DFT results

Crystal, Symmetry, System, Method, Result
Ba8Cu3Au3Zn2, Fmm2, -, AM05, average DOS within approximately ±0.4 eV of the Fermi level 0.681 states/eV per atom
HfO8SiTi2, "Imm2, orthorhombic", -, WC, calculated electronic band gap 1.59 eV
zinc-blende GeC, F-43m, -, GFN1-xTB (tight binding), Debye temperature from elastic constants 623.0 K
FeTa2V(110) surface, "P4/mmm, tetragonal", 4.3 Å film, DFT-r2SCAN, average DOS within approximately ±0.2 eV of the Fermi level 0.798 states/eV per atom; spin polarization near the Fermi level -30.70 %; maximum local spin moment 1.649 μ_B
Mo2Ta3W3, "Immm, orthorhombic", -, DFT-PBEsol, lowest zone-center optical phonon frequency (negative if imaginary) 90.08 cm^-1
Cs2TiF4Cl2, C2/m, "(010) surface, 10.3 Å film", HISS+SOC, E_vac − E_CBM 3.24 eV
CuFeHf2(110) surface, "Fm-3m, cubic", 6.7 Å film, DFT-HSE06, calculated electronic band gap 0.00 eV
LiN4NbSc2, "Fmm2, orthorhombic", "point defect C_N (next to 1 Li, 1 Nb and 4 Sc), 1 in 16", MACE-MPA-0 (machine-learned potential), substitution energy 3.12 eV